Simulation summary

compound  symmetry  case  method  remark  result
gas-phase dissociation MoO2(acac)2 → MoO(acac)2 + O  -  acac: acetylacetonato  r2SCAN-D4//ωB97X-D3(BJ)  not checked against measurements  D_0 5.97 eV
the aqueous cleavage of the Ti-N bond of Ti(OH)3-NHTi(OH)3 (a cluster model of the oxidised surface of a nitride of Ti) by H2PO4⁻  -  3 further explicit waters, etchant at 1 mol/L, a path on which the metal first binds the new group  ωB97M-V/C-PCM//B3LYP-D4  this method missed its lab check; the metal has fewer neighbors than in many solids, so may react far more easily than its film; the metal may hold too few waters; ωB97M-V's barriers on metals are below measured ones; forms with a further bridge, which can be much lower, were left out  ΔG‡ at 25 °C (maximum rise in G from the reactants or any prior minimum) 34.4 kJ mol⁻¹; log₁₀(k_TST/s⁻¹) per bond (25 °C, [etchant] = 1 M) 6.8
gas-phase dissociation AcOtBu⁻ (in loosely held pieces) → (CH3)3COCO⁻ + CH3  -  parent molecule: tert-butyl acetate  ωB97M-V//ωB97X-D3(BJ)  not checked against measurements; the ion is at best metastable  energy of dissociation at 0 K 2.43 eV
HNEtMe adsorbed on bare Rh(111)  -  adsorbed without dissociation, 1.01/nm²  rev-vdW-DF2  -  shortest N_ads–Rh_surf bond distance 2.18 Å
gaseous WCl3  -  name: tungsten trichloride  B2GP-PLYP-D3(BJ)//ωB97X-D3(BJ)  not checked against measurements; a ground state's spin is unsure  adiabatic IE 8.13 eV
a-Al2O3 with a surface OH coverage of 7.2 per nm²  -  reaction SiMe3(NEt2) → SiMe3* + NEt2* (SiMe3(NEt2) = (diethylamino)trimethylsilane), simulation cell cross-section 1.11 nm²  optB88-vdW//r2SCAN+rVV10  not checked against measurements; one patch of a glass that a learned potential made; the slab has a lower form  reaction energy from the separated reactants to the adsorbed products, with the surface annealed -1.09 eV
H2O + GeCl(OH)2(OGeH3) reaction yielding GeH3(OH) + GeCl(OH)3 in water  -  in pure water, 1 M undissociated molecules, continuum solvation only  ωB97M-V/SMD//B3LYP-D4  checked against only a few measurements  Gibbs free energy change for the reaction at 25 °C -1.9 kJ mol⁻¹; electronic energy of reaction 14.9 kJ mol⁻¹
gaseous GaMe2(vinyl)  -  name: dimethyl(vinyl)gallium  r2SCAN-D4//ωB97X-D3(BJ)  not checked against measurements; the ion is at best metastable  AEA 0.14 eV; vertical detachment energy of the anion 0.82 eV
beta-Si3N4  -  Sc substitutional on Si (Sc_Si)  DD-RSH-CAM  a lower state may be missing; this method missed its lab check on levels  free-to-bound emission linewidth at 300 K (electron capture in charge state 0) 0.70 eV
Si(NH2)3-N(SiH3)2 + HCl reaction in water (Si–N bond breaking, silicon nitride cluster model)  -  extra explicit H2O: 3, etchant: 1 mol/L, preassociated, pathway: direct, no adduct  ωB97M-V/C-PCM//B3LYP-D4  this method missed its lab check; the change with temperature is unreliable; probably overstates the barrier, as another protonated group would leave first; ωB97M-V's Si-N barriers are far below those from measured etch rates  per-bond log10 TST rate (rate in s⁻¹) for 1 M preassociated etchant at T = 80 °C -12.8
Ti at the coincidence interface of Mo(110) with Ti-terminated TiN(111)  -  Γ = 1/0.98 atoms/nm², 14:13 interface supercell, twisted by 0.8°, TiN lattice strained 0.2% and -2.7%  DFT (PBEsol)  the same calculation in r2SCAN missed its lab check; an idealized interface, with no sites tried inside the TiN  Rice-Wang strengthening energy per solute atom (positive = strengthening, negative = embrittling), solute remaining on the TiN surface 1.65 eV
underdense amorphous InGaZnO4 of density 5.24 g/cm³  -  O atom (neighbours Ga at 1.90 Å (which has 4 O), Ga at 1.95 Å (4 O), Zn at 2.11 Å (4 O), In at 2.27 Å (6 O)), quenched sample no. 6, free of defects  r2SCAN ΔSCF  not checked against measurements; a learned potential made the glass  O 1s chemical shift in binding energy, referenced to the average of all O sites in the defect-free film 0.83 eV
diamond (C)  -  substitutional Al impurity (Al_C), defect conc. 1E20/cm3, q = +1, 2 unpaired e⁻, excl. free-carrier scattering  HSE06 (partly with r2SCAN force constants) + T-matrix and Boltzmann transport  the same calculation in r2SCAN missed its lab check on dopants that give free carriers; leaves out scattering by the defect's spin or reorientation; rough, as its spin state depends on the k-points  lattice thermal conductivity κL at 200 K 1380 W m-1 K-1; lattice thermal conductivity κL at 400 K 549 W m-1 K-1; lattice thermal conductivity κL at 600 K 450 W m-1 K-1
polar orthorhombic (Pca21) Hf0.25Zr0.75O2 with Y on 12.5% of the cation sites and compensating vacancies on 3.12% of the O sites  -  zero stress, single Zr21Hf7Y4O62 SQS, single domain, axis 1 ∥ long axis, axis 3 ∥ P (fluorite reference)  r2SCAN meta-GGA  not checked against measurements; a more distorted form of the stress-free polar phase is lower  elastic stiffness C11 333 GPa; elastic stiffness C22 377 GPa; elastic stiffness C33 368 GPa; elastic stiffness C23 130 GPa; elastic stiffness C13 108 GPa; elastic stiffness C12 137 GPa
hexagonal YMgZn intermetallic  P-62m  structure optimized with r2SCAN  r2SCAN with spin–orbit coupling  -  resistivity–mean free path product for transport along a, constant-λ approximation 27.4 ×10⁻¹⁶ Ω m²; ρλ along the c axis at constant λ 9.28 ×10⁻¹⁶ Ω m²; ρ0λ from the directionally averaged conductivity in the constant-mean-free-path approximation 16.6 ×10⁻¹⁶ Ω m²
alpha-cristobalite SiO2 (101) surface, single silanol coverage 4.9 /nm²  -  reaction O-Hf(C5H5)(NMe2)2* → O-Hf(C5H5)(NMeCH2)* + HNMe2 (hydrogen transfer between ligands; following O-H* + HfCp(NMe2)3 → O-Hf(C5H5)(NMe2)2* + HNMe2; the grafted Hf is bonded to one O of the surface), periodic surface cell, 1.63 nm²  transition-state theory on r2SCAN+rVV10  not checked against measurements  log10 of the rate constant in s⁻¹ at 100 °C -6.2; log10 of the rate constant in s⁻¹ at 200 °C -2.2; log10 of the rate constant in s⁻¹ at 300 °C 0.5; log10 of the rate constant in s⁻¹ at 400 °C 2.3